Simulation summary

crystal & system & method & mean distance from B to 4 As neighbours (for the defect's B, 64-site cell, one k-point) [Å] \\
\hline
zinc-blende GaAs & arsenic-on-gallium antisite defect adjacent to a substitutional boron impurity at the gallium site, Cs-symmetric defect, net charge +1 & HSE06 at r2SCAN's lattice & 2.151 \\